Computed values

HgMgS2 [No. 123] | PBEsol | density: 6.247 g/cm³ | mean distance to the closest neighbouring atom: 2.674 Å | unit cell dimension a: 3.782 Å | lattice constant c: 5.371 Å | average distance from the Mg site to its 6 nearest neighbors: 2.678 Å
W7Ta [No. 12] | r2SCAN | density: 18.91 g/cm³ | mean distance to the closest neighbouring atom: 2.745 Å | unit cell dimension a: 5.514 Å | b: 9.010 Å | cell angle beta (conventional cell): 109.4 degrees | average distance from the Ta site to its 8 nearest neighbors: 2.763 Å
Ba3SeTe2 [No. 156], P3m1 ordered phase, 12% dissimilar pairs | PBEsol | density: 5.208 g/cm³ | mean distance to the closest neighbouring atom: 3.396 Å | unit cell dimension a: 4.727 Å | lattice constant c: 24.59 Å
Ag3Sb [No. 187] | PBEsol | density: 9.628 g/cm³ | mean distance to the closest neighbouring atom: 2.890 Å | unit cell dimension a: 3.068 Å | lattice constant c: 9.424 Å | d_min(Ag–any atom): 2.832 Å [lab value: Ag3Sb (dyscrasite, Pmm2): density 9.75 g/cm³ (X-ray density from cell)]
Cs2LiSbCl6 [No. 123], P4/mmm ordered phase, 67% dissimilar pairs | PBEsol | density: 3.523 g/cm³ | mean distance to the closest neighbouring atom: 2.824 Å
MnS2 [No. 205] | PBEsol | density: 4.897 g/cm³ | mean distance to the closest neighbouring atom: 2.261 Å | unit cell dimension a: 5.446 Å | average distance from the S site to its 4 nearest neighbors: 2.265 Å [lab value: MnS2 (hauerite, Pa-3): density 3.481 g/cm³ (301 K, X-ray cell volume)]
InAl3Sb4 [No. 25] | PBEsol | density: 4.923 g/cm³ | mean distance to the closest neighbouring atom: 2.738 Å | unit cell dimension a: 4.378 Å | b: 5.834 Å | lattice constant c: 9.016 Å | average distance from the In site to its 5 nearest neighbors: 2.899 Å
LiAlO2 [No. 166] | PBEsol | density: 2.798 g/cm³ | mean distance to the closest neighbouring atom: 1.799 Å | unit cell dimension a: 2.871 Å | lattice constant c: 16.44 Å | average distance from the Li site to its 2 nearest neighbors: 1.757 Å [lab value: LiAlO2 (phase not stated): density 2.55 g/cm³]
Sn2Ge5Si [Fmm2] | PBEsol | density: 5.174 g/cm³ | mean distance to the closest neighbouring atom: 2.491 Å
GeSi3O8 [No. 149], P312 ordered phase, 50% dissimilar pairs | r2SCAN | density: 2.453 g/cm³ | mean distance to the closest neighbouring atom: 1.618 Å | unit cell dimension a: 5.053 Å | lattice constant c: 17.44 Å
Cs2CuAlCl6 [No. 225] | PBEsol | density: 3.972 g/cm³ | mean distance to the closest neighbouring atom: 2.608 Å | unit cell dimension a: 9.836 Å | average distance from the Al site to its 6 nearest neighbors: 2.367 Å
K5AuCO [No. 160] | PBE | density: 2.510 g/cm³ | mean distance to the closest neighbouring atom: 2.680 Å | unit cell dimension a: 5.128 Å | average first-shell bond length around the O site: 2.120 Å